Computed values

optB88-vdW//rev-vdW-DF2 gives the dissociation of adsorbed RuH2(PF3)4 into adsorbed RuH(PF3)4 and adsorbed H on the Ru/Si-terminated (110) surface of CsCl-type RuSi (remark: this method puts whole depositions too far uphill) a ΔrE for separately adsorbed species of -0.15 eV.

HSE06-D3(BJ)//r2SCAN+rVV10 with a ωB97M-V cluster correction gives the etch step (*Si)GeF3 + *Si-F → *Si + *Si + GeF4(g) (GeF4 leaving, with a neighbour's F; once the site has reacted with 2 F2; Ge in place of the reacting Si atom) on Si(100)-(2×1) passivated with one F per dimer atom (two per dimer) (1.18 nm² supercell) (remark: not checked against measurements) a surface reaction energy before product desorption of 2.20 eV.

rev-vdW-DF2 gives the reaction Rh(Me-amd)(CO)* → Rh(Me-amd)* + CO* on Rh(111) (Me-amd: N,N'-dimethylacetamidinate) (remark: this method puts whole depositions too far uphill) a ΔrE for separately adsorbed species of 0.60 eV.

RPBE//rev-vdW-DF2 gives the splitting of adsorbed SiBrCl into adsorbed SiCl and one bromine adatom on the silicon-terminated (10-11) plane of hexagonal MoSi2 (remark: not checked against measurements; the surface itself rearranges) a ΔrE for separately adsorbed species of -0.45 eV.

rev-vdW-DF2 predicts that the surface reaction H2O(ads) + I(ads) → HI(ads) + OH(ads) on Al/Ir-terminated IrAl(110) (remark: not checked against measurements) has a ΔrE for separately adsorbed species of 1.20 eV.

r2SCAN+rVV10 predicts that the reaction Mo(cht)(CO)3 → Mo(cht)(CO)2* + CO* (Mo(cht)(CO)3 = tricarbonyl(cycloheptatriene)molybdenum) on clean Mo(110) (surface cell area 1.12 nm²) (remark: not checked against measurements) has an energy change from isolated reactants to adsorbed products, surface annealed of -6.26 eV.

rev-vdW-DF2//r2SCAN+rVV10 gives the reaction Mo(PhEt)2 → Mo(PhEt)* + PhEt* (Mo(PhEt)2 = bis(ethylbenzene)molybdenum) at a full inhibitor layer of acetic acid (bound by AcOH → C2H3O2* + ½ H2; 5.6 per nm²), less one molecule per cell, on bare TiN(100) slab (surface cell area 1.78 nm²) (remark: not checked against measurements) a reaction energy from the separated reactants to the adsorbed products of -0.80 eV.

r2SCAN+rVV10//rev-vdW-DF2 gives the reaction MoH(Cp)* → Mo(Cp)* + H* on Si-terminated Mo3Si(110) (remark: this method puts whole depositions too far uphill) a ΔrE for separately adsorbed species of 0.14 eV.

rev-vdW-DF2 predicts that the H-transfer step from adsorbed CHCHCCH to the Ru(10-15) surface, CHCHCCH* → CHCCHC* + H* (remark: not checked against measurements) has a ΔrE for separately adsorbed species of -0.19 eV.

optB88-vdW//r2SCAN+rVV10 gives the reaction BuSH → SBu* + H* (by S-H scission, opening one of the surface's Si-O bonds; BuSH = butanethiol) on methylated a-SiO2 representing SiOCH, with surface densities of 2.8 nm⁻² for Si-CH3 and 1.4 nm⁻² for OH (surface cell area 1.45 nm²) (remark: not checked against measurements; one patch of a glass that a learned potential made; the slab may have a lower form) a reaction energy from the separated reactants to the adsorbed products of -0.46 eV.

optB88-vdW//r2SCAN+rVV10 predicts that the reaction O-H* + RuCp2 → O-Ru(C5H5)* + CpH (RuCp2 = bis(cyclopentadienyl)ruthenium) on Cu2O(100) with 5.6 bridging OH per nm² (a model of copper's native oxide) (1.43 nm² cell) (remark: not checked against measurements) has a reaction energy from the separated reactants to the adsorbed products of 0.44 eV, a reaction energy between isolated reactants and isolated products of 1.21 eV and a gaseous product desorption energy of 0.76 eV.

optB88-vdW//rev-vdW-DF2 predicts that dissociation of adsorbed CH3N(CH2)CHCN(CH2)CH3 into adsorbed CH3N(CH2)CCHN(CH2)CH2 and an adsorbed H atom on Ni-terminated δ-Ni2Si(100) (axes b < a < c) (remark: not checked against measurements) has a ΔrE for separately adsorbed species of 0.37 eV.

RPBE//r2SCAN+rVV10 predicts that the reaction O-H* + (O)2MoF4* → (O)3MoF3* + HF (later ligand exchange; following O-H* + MoF6 → O-MoF5* + HF and then O-H* + O-MoF5* → (O)2MoF4* + HF; the grafted Mo is bonded to two O and one OH of the surface) on hydroxylated α-Al2O3(0001), with 15.3 bridging OH per nm² (1.37 nm² cell) (remark: not checked against measurements) has a ΔE to the non-interacting products (reaction energy) of 0.32 eV, a best-site reaction energy, products separated of -0.56 eV, a ΔE_rxn (adsorbed products, before desorption) of 0.17 eV and a ΔE_des of the gaseous product of 0.15 eV.

RPBE//rev-vdW-DF2 gives the surface reaction MoO(NH)(OH)Cl2(ads) → MoO(NH)(OH)Cl(ads) + Cl(ads) on the Mo/N-terminated (001) plane of β-Mo2N (remark: this method puts whole depositions too far uphill) a ΔrE for separately adsorbed species of -0.70 eV.

r2SCAN+rVV10 gives the etch step *PtF4 + *F → PtF5(g) (the Pt is an adatom, and takes F from the terrace) on Pt(111) with 0.9 F per nm² on its terrace (1.07 nm² cell) (remark: not checked against measurements; its electronic state is in doubt; the initial surface has a lower form; the open-shell product is less sure) a ΔEr for forming the separated products of 4.35 eV.

optB88-vdW//rev-vdW-DF2 predicts that the reaction Al(CH3)(Cp)* → Al(Cp)* + CH3* on Al/Ni-terminated NiAl(110) (remark: this method puts whole depositions too far uphill) has a ΔrE for separately adsorbed species of 0.05 eV.

r2SCAN+rVV10 predicts that the reaction O-[C5H13O2Si]* + Hf(OtBu)4 → O-Hf(OtBu)3* + [C5H13O2Si]OtBu* (Hf(OtBu)4 = tetrakis(tert-butoxo)hafnium) at a full inhibitor layer of trimethoxy(propyl)silane (bound by Si(nPr)(OMe)3 + H* → SiC5H13O2* + CH4O; 2.5 per nm²) on amorphous HfO2 surface with an OH density of 6.7 nm⁻² (surface cell area 1.19 nm²) (remark: not checked against measurements; one patch of a glass that a learned potential made; other bonds change too) has a reaction energy from the separated reactants to the adsorbed products of 1.07 eV.

r2SCAN+rVV10//rev-vdW-DF2 gives the decomposition of chemisorbed or physisorbed SiCl2I to surface-bound SiClI and Cl on Co/Si-terminated CoSi(100) (remark: not checked against measurements; the slab's lower magnetic state isn't used) a ΔrE for separately adsorbed species of -0.14 eV.

RPBE//r2SCAN+rVV10 gives the etch step (*Ge)GeCl3 + *Ge-Cl → *Ge-*Ge + GeCl4(g), where the two that stay were already bonded before the step (GeCl4 leaving, with a neighbour's Cl; once the site has reacted with 2 HCl) on Ge(100)-(2×1) passivated with one Cl per dimer atom (two per dimer) (1.28 nm² supercell) (remark: r2SCAN+rVV10 missed its lab check on desorption; includes the strain of a crowded layer) a ΔEr for forming the separated products of -0.95 eV and an energy change on desorption of the gaseous product of -0.65 eV.

rev-vdW-DF2 predicts that the H-transfer step from adsorbed CH2CHC(O)CHCCHC to the Ni(111) surface, CH2CHC(O)CHCCHC* → CHCHC(O)CHCCHC* + H* (remark: not checked against measurements) has a ΔrE for separately adsorbed species of 0.08 eV.

r2SCAN+rVV10 predicts that the etch step *CoI + *I → CoI2(g) (the Co is an adatom, and takes I from the terrace) on Co(0001) with 1.2×10¹⁴ I/cm² on its terrace (0.84 nm² supercell) (remark: not checked against measurements) has a surface reaction energy before product desorption of 0.02 eV and a reaction energy to the adsorbed product in its lowest form found of -0.07 eV.

optB88-vdW//r2SCAN+rVV10 gives the reaction O-H* + Hf(OtBu)4 → O-Hf(OtBu)3* + tBuOH (Hf(OtBu)4 = tetrakis(tert-butoxo)hafnium) on model native oxide of Mo: a-MoO3, 4.1 OH nm⁻² (surface cell area 1.46 nm²) (remark: not checked against measurements; one patch of a glass that a learned potential made) a reaction energy from the separated reactants to the adsorbed products of -2.19 eV.

rev-vdW-DF2//r2SCAN+rVV10 predicts that the reaction MoOCl4 → MoOCl2* + Cl* + Cl* (in which further bonds part too) on bare C54-TiSi2(001) slab (surface cell area 1.57 nm²) (remark: not checked against measurements; other bonds change too; the slab has a lower form) has a reaction energy from the separated reactants to the adsorbed products of -6.51 eV.

rev-vdW-DF2 gives the reaction (Cp)* → CHCHCHCHCH* on Si-terminated NiSi2(111) (remark: not checked against measurements) a ΔrE for separately adsorbed species of 0.44 eV.